Computed values

| Crystal | Symmetry | Functional | Absorption of a small sphere in water (400 to 700 nm) [μm²/μm³] | Absorption of a small sphere in water (700 to 1350 nm) [μm²/μm³] |
|---|---|---|---|---|
| GaPt<sub>5</sub>Sn | P4/mmm | DFT (r2SCAN) | 13 | 3.4 |
| Fe<sub>2</sub>RhV | P4/mmm | DFT (r2SCAN) | 7.9 | 3.5 |
| Pt3Cu2Zn4 | C2/m | DFT (r2SCAN) | 23 | 3.5 |
| MgNi<sub>2</sub>V | P4/mmm | DFT (r2SCAN) | 10 | 4.8 |
| Ge<sub>4</sub>La<sub>3</sub>Zn<sub>4</sub> | Immm | DFT (r2SCAN) | 11 | 5.0 |
| GaHf<sub>2</sub>Pt<sub>9</sub> | P4/mmm | DFT (r2SCAN) | 8.1 | 2.5 |
| AuCa<sub>2</sub>Sn | P4/mmm | DFT (r2SCAN) | 30 | 3.4 |
| Ge<sub>2</sub>Sc<sub>6</sub>Se<sub>3</sub>Sn | C2/m | DFT (r2SCAN) | 17 | 5.9 |
| NiPtRuV | Pmmm | DFT (r2SCAN) | 6.8 | 2.5 |
| Be<sub>2</sub>Co<sub>3</sub>Ge | P-3m1 | DFT (r2SCAN) | 17 | 6.2 |
| Ge<sub>3</sub>STe<sub>4</sub>Y<sub>8</sub> | R-3m | r2SCAN+rVV10 | 14 | 6.0 |
| A15 Mo3Sn | Pm-3n | DFT (r2SCAN) | 9.0 | 4.4 |
| NiSiV<sub>2</sub> | P4/mmm | DFT (r2SCAN) | 14 | 4.2 |
| B<sub>2</sub>Co<sub>2</sub>Ho | I4/mmm | DFT (r2SCAN) | 20 | 6.3 |
| La<sub>3</sub>Rh<sub>7</sub>Sn<sub>2</sub> | R-3m | DFT (r2SCAN) | 15 | 3.4 |
| InPtTh | P-62m | DFT (r2SCAN) | 15 | 4.0 |
| HfSc<sub>2</sub>Te<sub>4</sub> | C2/m | r2SCAN+rVV10 | 11 | 8.5 |
| CaMg8Rh4 | I4/mmm | DFT (r2SCAN) | 23 | 6.7 |
| IrMo<sub>2</sub>Ti<sub>8</sub> | C2/m | DFT (r2SCAN) | 12 | 4.4 |
| BaRhIrCu | R3m | DFT (r2SCAN) | 12 | 4.8 |
| Sc5HfSb6 | C2/m | r2SCAN+rVV10 | 12 | 5.4 |
| Al<sub>11</sub>BaRh | C2/m | DFT (r2SCAN) | 9.1 | 2.5 |
| AgCa<sub>2</sub>Pt<sub>3</sub>Sn<sub>4</sub> | P-4m2 | DFT (r2SCAN) | 30 | 5.9 |
| Al<sub>4</sub>AuCo<sub>3</sub> | P4/mmm | DFT (r2SCAN) | 15 | 11 |